Calculated properties

GeOsS (Pmn2_1, #31); HSE06 with spin-orbit coupling where it matters, at 300 K; conduction-band DOS effective mass from HSE06: 0.78 m_e
ZnMoN2 (P63mc); HSE06 with spin-orbit coupling where it matters, at 300 K; conduction-band DOS effective mass from HSE06: 1.58 m_e